## ordered Ti$_{0.5}$Zr$_{0.5}$O$_2$ (No. 119)
PET-OMat-S (machine-learned potential) results
mean atomic volume: 13.1 Å³/atom

## indium antimonide-I, neutral vacant indium site (Va$_{In}$), 32-atom supercell
GGA-PBE results
theoretical E$_{gap}$ (HOMO-LUMO): 0.000 eV

## zincblende zinc selenide, (110) surface, 10.0 Å thick
GGA-PBEsol results
γ$_{surf}$: 0.42 J m⁻²
observed: surface energy 0.6 J/m² ((110) face, fracture energy, fracture experiments)

## ordered Rb$_{0.5}$K$_{0.5}$AsF$_6$ (No. 2), substitutional silicon impurity at the arsenic site (Si$_{As}$), substitution level 1/4
GGA-PBEsol results
cell length a: 4.984 Å
b-axis lattice constant: 4.987 Å
c lattice constant: 10.00 Å
mean distance between the dopant and its 6 nearest neighbours: 1.692 Å
volumetric strain based on volume per atom: -0.739 %

## ZnLi$_6$O$_4$ (No. 137), substitutional copper impurity at the zinc site (Cu$_{Zn}$), substitution level 1/4
PET-OMat-S (machine-learned potential) results
substitutional energy: 2.33 eV

## Sn4S3Se3Te2 (Pm)
MACE-MPA-0 (machine-learned potential) results
remark: doubtful: it relaxed to a cell whose proportions differ from the given one's by over 8%
ΔH$_f$: -0.30 eV/atom

## LaNaOSe (No. 160), (11$\bar{2}$0) surface, 6.0 Å thick
GGA-PBE results
electron affinity (EA): 2.51 eV

## ordered VCl$_{1.5}$Br$_{1.5}$, substitutional sulfur impurity at the chlorine site (S$_{Cl}$) in a sheet, 16.7% S doping
SCAN results
remark: doubtful: the cells may differ in a second way, such as a distortion that only some of them made, so their differences needn't come from the stated change
electron affinity (EA): 6.21 eV

## gamma-yttrium disilicate, (010) surface, 16.2 Å thick
r²SCAN results
γ$_{surf}$: 1.19 J m⁻²

## ordered InGa$_{0.5}$Sc$_{1.5}$AsN$_4$ (No. 6)
GGA-PBEsol results
remark: doubtful: the cell and its end members may not have kept one structure
ΔH$_{mix}$ relative to In$_2$Ga$_3$Sc$_3$N$_8$ (Pm) and In$_2$As$_3$Sc$_3$N$_8$ (Pm): 54.79 meV per atom

## WC-type tantalum nitride, (11$\bar{2}$0) surface, 13.2 Å thick
GGA-PBEsol results
density of states N(E) averaged over approximately E$_F$ ± 0.2 eV: 0.370 states/eV per atom

## Cu$_2$Co (No. 164)
GGA-PBE results
ΔH$_f$: 0.10 eV/atom